Q: What does BEEF-vdW give for tetragonal cobalt silicide Co$_4$Si [I4/m, tetragonal] (spins parallel)?
A: The density of states within about 0.4 eV of the Fermi energy is 1.240 states/eV per atom, the spin polarization ratio near the Fermi energy is -53.83 % and the largest atomic spin magnetic moment is 1.241 μ_B.

Task: estimate the HSE06 result for rhombohedral intermetallic Ag$_8$In$_3$Bi [R3m, rhombohedral] (remark: doubtful: the k-mesh, or the interpolation on it, may be too coarse).
Answer: density of states within about 0.4 eV of the Fermi energy 0.254 states/eV per atom